SiCl4 adsorbed on β-Si3N4(0001) with 6.0 OH and 6.0 NH per nm², coverage 0.67 per nm², intact by RPA+rSE@PBEsol//r²SCAN+rVV10 (remark: not checked against measurements; the surface is metastable, as it has a lower form) => Ead (negative values indicate attraction to the surface) -0.38 eV
O at the Σ7(321)[-111] symmetric tilt GB in bcc W, interstitial, 5.32 solute atoms per nm² by r²SCAN + Landauer transport (remark: this method missed its lab check on pure metals' clean boundaries; the solute changed the boundary's structure; may not be converged) => ΔRA relative to the clean boundary 0.67 fΩ m², Sharvin-corrected specific resistance 1.84 fΩ m², R̄ 60.5 %, Landauer conductance per unit cross-sectional area 0.3286 ×10¹⁵ S/m²
V(NEtMe)4 adsorbed on α-cristobalite SiO2(101) with 4.9 single silanols per nm², coverage 0.61 per nm², intact by r²SCAN+rVV10 => surface distortion energy 0.24 eV, deformation energy of the adsorbate 0.13 eV, adsorbate-surface interaction energy E_int at the adsorbed geometry -1.43 eV, change in nonlocal dispersion energy on adsorption -0.57 eV
Mo [Im-3m], (310) surface, 15.9 Å slab, relaxed in the 1×1 cell, cut between atomic planes 1.00 Å apart, for the outermost Mo atom by r²SCAN (remark: r2SCAN probably overstates the clean faces' magnetism) => z − z_bulk (z along the outward surface normal) -0.21 angstrom, magnitude of the lateral shift from the unrelaxed bulk position 0.10 angstrom, partial charge from Bader analysis -0.14 e, d_min(Mo-Mo) 2.546 angstrom
melt-quenched amorphous InGaZnO4 (quench rate 3 K/ps), Ga atom (bonded to 4 O; 3.18 Å from the defect) at an O vacancy holding one H (charge -1; as H on metal; the missing O was bonded to 1 In, 1 Ga and 2 Zn; nearest metals Ga at 1.7 Å, Zn at 1.9 Å, In at 2.4 Å, Zn at 2.5 Å and Ga at 3.5 Å) by HSE06 on r²SCAN geometries (remark: such values missed their lab check; a learned potential made the glass; it may ionize in a larger cell; metals trap two of the electrons, and in HSE06 such forms are almost never as stable as charge +1) => ⁷¹Ga C_Q 14.4 MHz
gaseous RuI2(CO)⁻, doublet, anion of: carbonyldiiodoruthenium by ωB97X-D3(BJ) => vibrational zero-point energy 0.259 eV, lowest harmonic frequency 49 cm-1, max. harmonic vib. freq. 2004 cm-1
monoclinic HfO2 [P21/c], Cu interstitial (Cu_i), in its lowest form at each charge by DD-r²SCAN (remark: the supercell may bias an open shell's anisotropy; not checked against measurements) => P_min (q = +2, EF at VBM), lowest principal value of the elastic dipole tensor Pij (P > 0 for expansion) 0.7 eV, middle principal elastic dipole moment at charge +2, Fermi level at VBM (sign convention: positive expands the crystal) 9.5 eV, elastic dipole tensor, max. principal value (q = +2, EF at VBM, > 0 for expansion) 14.0 eV
two-atom system of uncharged Se and W in free space, lowest electronic state found, spin-unrestricted by scalar-relativistic r²SCAN => ⟨S²⟩ at 1.4 Å 1.01, ⟨S²⟩ at 1.5 Å 1.01, ⟨S²⟩ at 1.6 Å 1.01, ⟨S²⟩ at 1.8 Å 1.01, ⟨S²⟩ at 2 Å 1.01, ⟨S²⟩ at 2.2 Å 6.10
a single Cu adatom on Si(111), with one Cl on each top Si atom by transition-state theory on HSE06//r²SCAN+rVV10 with r²SCAN+rVV10's prefactor (remark: the same calculation in r2SCAN+rVV10 missed its lab check on barriers; the program warned about an electronic state; may depend on the cell and k-mesh) => jump rate per path along the easiest diffusion direction at 25 °C 4.3e+09 s⁻¹, jump rate per path along the easiest diffusion direction at 100 °C 1.4e+10 s⁻¹, jump rate per path along the easiest diffusion direction at 250 °C 5.7e+10 s⁻¹
a-In-Ga-O (In:Ga = 3:1) containing an H_i defect, mean over 16 sites with 3 In around the hydroxyl's O by HSE06 (remark: a learned potential made the glass; not checked against measurements) => lowest one-hop O–O proton transfer barrier, q = +1 0.59 eV
reaction Ru(cymene)* → Ru(cyclo[C(C(CH3)2)CHCHC(CH3)CHCH])* + H* on Ru(10-11), cymene: p-cymene by rev-vdW-DF2 => r(C···H) of the scissile bond in the transition structure 1.57 angstrom, magnitude of the TS imaginary frequency with the slab atoms held fixed 949 cm-1, Q_ads^TS (Bader, net) 0.07 e, ΔE_ZPE‡ for the forward reaction -0.16 eV
α-Al2O3 [R-3c], Mg on Al's site next to interstitial H, charge +2, spin 1, about C1 symmetry, nucleus: H with 1 O at 0.99 Å, part of the defect, 2.9 Å from the atom with the most spin by HSE06 => weakest principal component of the ¹H hyperfine interaction -1.50 MHz, ¹H hyperfine parameter A2 (principal values ordered by magnitude) -3.63 MHz, ¹H principal hyperfine coupling constant (largest in magnitude) 4.31 MHz
gaseous CH2=CHCN, name: acrylonitrile by binary-encounter-Bethe (BEB) theory on Hartree-Fock orbitals with an ωB97M-V threshold (remark: not checked against measurements) => incident electron energy at maximum ionization cross section 81 eV
Rh [Fm-3m], Cl interstitial (Cl_i) by LAK + defect scattering theory => residual resistivity per atomic percent in the dilute limit 4.64 μΩ cm per at.%
reaction 6 Ir(s) + Si2H6(g) → 2 Ir3Si(s) + 3 H2(g) by rev-vdW-DF2 (remark: not checked against measurements) => ΔEel for the reaction -3.38 eV, Gibbs reaction energy at 200 °C, all gases at 1 bar each -4.38 eV, Gibbs reaction energy at 300 °C, all gases at 1 bar each -4.56 eV, Gibbs reaction energy at 400 °C, all gases at 1 bar each -4.74 eV
gaseous Zn(OH)(hfac), name: (hexafluoroacetylacetonato)(hydroxo)zinc by ωB97M-V//ωB97X-D3(BJ) => proportion of C 2p character in the vertically ionised molecular orbital 54 %, proportion of O 2p character in the vertically ionised molecular orbital 41 %, rms radius of the hole orbital for vertical ionization 1.8 angstrom
amorphous In-Ga-Zn oxide (In:Ga:Zn = 1:3:2), O atom (bonded to 2 Ga and 1 Zn; 3.51 Å from the defect) at an O vacancy holding one H (charge +1; as H on metal; the missing O was bonded to 1 In, 1 Ga and 1 Zn; nearest metals Zn at 1.8 Å, In at 2.2 Å, Ga at 2.7 Å, Zn at 3.3 Å and Zn at 3.7 Å) by LAK on r²SCAN geometries (remark: such values missed their lab check; a learned potential made the glass) => electric quadrupole coupling constant C_Q of the O-17 nucleus 4.91 MHz
hydroxylated (111) surface of bixbyite-type In2O3, bearing 3.4 bridging OH groups per square nanometre, reaction O-H* + HfCl4 → O-HfCl3* + HCl (first ligand exchange), 1.78 nm² cell by RPBE//r²SCAN+rVV10 (remark: not checked against measurements) => pre-reaction adsorption energy, negative when bound -0.54 eV, reaction energy for the lowest-energy site found, between separated reactants and separated products -0.22 eV
clean Cu(100), ordered monolayer of the thiol C4H10S (R-SH → RS* + ½ H2, R = butyl), 4.51 molecules per nm², 2 per cell by optB88-vdW on rev-vdW-DF2 geometries (remark: not checked against measurements; noisy by about 0.05 eV) => bare-substrate work function 4.83 eV
non-crystalline In–Ga–Zn oxide with [In]:[Ga]:[Zn] = 1:2:1, O atom (bonded to 2 In and 1 Ga; 3.22 Å from the defect) at an O vacancy holding one H (charge -1; as H on metal; the missing O was bonded to 1 In and 2 Ga; nearest metals In at 1.6 Å, Ga at 1.7 Å, Ga at 2.0 Å, Zn at 3.4 Å and In at 3.8 Å) by HSE06 on r²SCAN geometries (remark: such values missed their lab check; a learned potential made the glass; metals trap two of the electrons, and in HSE06 such forms are almost never as stable as charge +1; the sign means little, as η is near 1) => electric quadrupole coupling constant C_Q of the O-17 nucleus 4.75 MHz
zinc blende AlAs [F-43m], N interstitial (N_i) by DD-RSH-CAM (remark: a lower state may be missing; this method missed its lab check on levels) => full width at half maximum of the emission band at 300 K for hole capture at charge -1 0.42 eV
gas-phase reaction TiCl3(OEt) → TiCl3 + OEt by a collision-limit estimate on r²SCAN-D4//PBE0-D3(BJ) (remark: not checked against measurements) => log10 of an upper bound on the high-pressure rate constant in s⁻¹ at 200 °C -25.3, log10 of an upper bound on the high-pressure rate constant in s⁻¹ at 300 °C -17.5, log10 of an upper bound on the high-pressure rate constant in s⁻¹ at 400 °C -12.0
w-GaN:Gd with Gd at 4.17% of cation sites, stress-free, one quasi-random Ga46Gd2N48 cell, uniform polarization reversal through the layered hexagonal structure by HSE06 on r²SCAN+rVV10 geometries (remark: 4f levels left out) => theoretical bandgap (at the transition state) 2.61 eV
β-ZrF4(100) with one added ZrF4 unit, ligand transfer F* + Hacac → acac* + HF, which hands acac to the added Zr atom (originally bonded to 6 F), 1.54 nm² cell by ωB97M-V//r²SCAN+rVV10 (remark: not checked against measurements; a surface atom is also pulled from its site) => ΔEr from isolated reactants to desorbed products -0.66 eV, energy of the adsorbed product state with respect to the separated reactants -1.38 eV, E_des(product) 0.73 eV
anatase cell of 8 TiO2 units with 1 of its titanium atoms replaced by zirconium, (101) film at 0% biaxial strain, space group P-42m, the ideal anatase cell's axes, single domain at 0 K and fixed strain by PBEsol (remark: the same calculation in r2SCAN+rVV10 missed its lab check) => average static dielectric constant 71.7, through-thickness static relative permittivity 85.2, εs along a 93.9, static permittivity in the b direction 94.0, static relative permittivity along the c axis 27.2
C2H2/(2×2)-O/Ir(111) with a quarter monolayer of fcc-site O, coverage 0.98 per nm², intact by r²SCAN+rVV10 (remark: a bond of the surface opens) => closest bonding distance of adsorbate C to surface Ir 2.11 angstrom, closest bonding distance of adsorbate C to surface O 1.26 angstrom, largest change in C–C bond distance upon adsorption 0.226 angstrom, largest adsorption-induced change in C-H bond length 0.035 angstrom
dication [La(NO3)(H2O)7]²⁺ in water, square antiprismatic, singlet, ligand bound by 1 O; ligand, in any protonation state: nitrate by B3LYP-D4/C-PCM with no outer waters => internuclear distance between the most positively charged H and the O bonded to it 0.971 angstrom, zero-point vibrational energy 476.4 kJ/mol, coordination number of the La center 8
amorphous In-Ga oxide (In:Ga = 1:5), Ga atom (bonded to 4 O; 3.70 Å from the defect) at an O vacancy (charge 0; the missing O was bonded to 1 In and 2 Ga; nearest metals In at 1.5 Å, Ga at 1.8 Å, Ga at 2.5 Å, Ga at 3.4 Å and Ga at 3.7 Å) by r²SCAN (remark: such values missed their lab check; a learned potential made the glass) => ⁷¹Ga C_Q 15.5 MHz, electric field gradient asymmetry parameter 0.85
w-GaN:Gd with Gd at 33.3% of cation sites, (0001) film at -2% biaxial strain, one quasi-random Ga32Gd16N48 cell by r²SCAN+rVV10 (remark: this method missed its lab check) => optical dielectric constant normal to the c-axis 6.24, out-of-plane optical dielectric constant (parallel to c) 6.31
CH3C(CH3)NH/Mo3Si(110) (Si-terminated) by detailed balance with unit sticking on rev-vdW-DF2 (remark: this method missed its lab check on binding energies) => log10 of the desorption rate constant in s⁻¹ at 200 °C 4.6, log10 of the desorption rate constant in s⁻¹ at 300 °C 7.0, log10 of the desorption rate constant in s⁻¹ at 400 °C 8.7
gas-phase electron-impact dissociative ionization InI + e⁻ → In⁺ + I + 2e⁻ by PBE0-D3(BJ)//ωB97X-D3(BJ) (remark: not checked against measurements) => thermochemical onset at 0 K 9.06 eV